Computed values

F⁻ production by DEA to gas-phase InOF with InO as the neutral fragment | r2SCAN-D4//ωB97X-D3(BJ) (remark: not checked against measurements) | thermochemical threshold Eth(0 K): 0.82 eV
the gas-phase ion-pair formation e⁻ + GaMeBr → GaBr⁻ + CH3⁺ + e⁻ | PBE0-D3(BJ)//ωB97X-D3(BJ) (remark: not checked against measurements) | thermochemical threshold Eth(0 K): 10.53 eV
the gas-phase dissociative electron attachment e⁻ + SnHCl → SnCl + H⁻ | r2SCAN-D4//ωB97X-D3(BJ) (remark: not checked against measurements) | thermochemical threshold Eth(0 K): 1.78 eV
the gas-phase dissociative electron attachment e⁻ + BH2(NH3) → BH(NH3)⁻ (as loosely held pieces) + H | r2SCAN-D4//ωB97X-D3(BJ) (remark: not checked against measurements) | thermochemical threshold Eth(0 K): 4.47 eV
gas-phase dissociative ionization e⁻ + MoCp2Cl → MoCpCl + Cp⁺ + 2 e⁻ | B2GP-PLYP-D3(BJ)//ωB97X-D3(BJ) (remark: not checked against measurements) | thermochemical threshold Eth(0 K): 12.03 eV
gas-phase ion-pair formation e⁻ + SiMe2(NH2)2 → SiMe(NH2)2⁺ + CH3⁻ + e⁻ | r2SCAN-D4//ωB97X-D3(BJ) (remark: not checked against measurements) | thermochemical threshold Eth(0 K): 9.27 eV
gas-phase dissociative ionization e⁻ + MoCl4(OtBu) → MoCl4 + OtBu⁺ (rearranged) + 2 e⁻ | r2SCAN-D4//ωB97X-D3(BJ) (remark: not checked against measurements) | thermochemical threshold Eth(0 K): 8.44 eV
the gas-phase dissociative ionization e⁻ + Me-amd → CH3NCCH3⁺ + NMe + 2 e⁻, parent molecule: the neutral radical of the N,N'-dimethylacetamidinato ligand | ωB97M-V//ωB97X-D3(BJ) (remark: not checked against measurements) | thermochemical threshold Eth(0 K): 8.99 eV
the gas-phase dissociative electron attachment e⁻ + HfCpF2 → HfCpF + F⁻ | B2GP-PLYP-D3(BJ)//ωB97X-D3(BJ) (remark: not checked against measurements) | thermochemical threshold Eth(0 K): 3.44 eV
gas-phase ion-pair formation e⁻ + Ta(NtBu)F → Ta(NtBu)⁺ + F⁻ + e⁻ | PBE0-D3(BJ)//ωB97X-D3(BJ) (remark: not checked against measurements; a ground state's spin is unsure) | thermochemical threshold Eth(0 K): 9.64 eV
gas-phase dissociative electron attachment e⁻ + ZnCl(Me-amd) → ZnCl⁻ + Me-amd, Me-amd: N,N'-dimethylacetamidinato | ωB97M-V//ωB97X-D3(BJ) (remark: not checked against measurements) | thermochemical threshold Eth(0 K): 1.54 eV
F-atom loss on electron ionization of gaseous CaF₂ (products: CaF⁺ + F + 2 e⁻) | B2GP-PLYP-D3(BJ)//ωB97X-D3(BJ) (remark: not checked against measurements) | thermochemical threshold Eth(0 K): 11.80 eV
gas-phase dissociative electron attachment e⁻ + ZnEt(OSiMe3) → ZnEt⁻ + OSiMe3 | r2SCAN-D4//ωB97X-D3(BJ) (remark: not checked against measurements) | thermochemical threshold Eth(0 K): 3.68 eV
C₂H₃⁻ formation by dissociative electron capture in gaseous SiH(vinyl) with loss of neutral SiH | ωB97M-V//ωB97X-D3(BJ) (remark: not checked against measurements) | thermochemical threshold Eth(0 K): 2.96 eV
the gas-phase dissociative electron attachment e⁻ + AsH2Et → AsHEt⁻ + H | ωB97M-V//ωB97X-D3(BJ) (remark: not checked against measurements) | thermochemical threshold Eth(0 K): 2.11 eV
the gas-phase dissociative ionization e⁻ + Ga(iPr)3 → Ga(iPr)2⁺ + iPr + 2 e⁻ | B2GP-PLYP-D3(BJ)//ωB97X-D3(BJ) (remark: not checked against measurements) | thermochemical threshold Eth(0 K): 8.37 eV
O⁻ production by DEA to gas-phase TaO(NH₂)₂ with Ta(NH₂)₂ as the neutral fragment | B2GP-PLYP-D3(BJ)//ωB97X-D3(BJ) (remark: not checked against measurements) | thermochemical threshold Eth(0 K): 6.99 eV
O-atom loss on electron ionization of gaseous CrOF₂ (products: CrF₂⁺ + O + 2 e⁻) | B2GP-PLYP-D3(BJ)//ωB97X-D3(BJ) (remark: not checked against measurements; spin-contaminated) | thermochemical threshold Eth(0 K): 14.44 eV
the gas-phase dissociative ionization e⁻ + MoCl2(NCMe)2 → MoCl(NCMe)2⁺ + Cl + 2 e⁻, NCMe: acetonitrile | ωB97M-V//ωB97X-D3(BJ) (remark: not checked against measurements) | thermochemical threshold Eth(0 K): 9.66 eV
electron-impact ion-pair formation from gas-phase HfCl(NH₂)₃ yielding HfCl(NH₂)₂⁺ and NH₂⁻ | PBE0-D3(BJ)//ωB97X-D3(BJ) (remark: not checked against measurements) | thermochemical threshold Eth(0 K): 10.37 eV
electron-impact production of S⁺ from gaseous BS with neutral B and 2 free electrons in the final state | CCSD(T)//ωB97X-D3(BJ) (remark: not checked against measurements) | thermochemical threshold Eth(0 K): 15.89 eV
the gas-phase dissociative electron attachment e⁻ + AsHMe → AsMe⁻ + H | PBE0-D3(BJ)//ωB97X-D3(BJ) (remark: not checked against measurements) | thermochemical threshold Eth(0 K): 2.15 eV
Cd⁺ + H + 2e⁻ channel of gas-phase CdH electron ionization | r2SCAN-D4//ωB97X-D3(BJ) (remark: not checked against measurements) | thermochemical threshold Eth(0 K): 9.77 eV
the gas-phase dissociative electron attachment e⁻ + SiOFBr → SiOF + Br⁻ | PBE0-D3(BJ)//ωB97X-D3(BJ) (remark: not checked against measurements) | thermochemical threshold Eth(0 K): 0.37 eV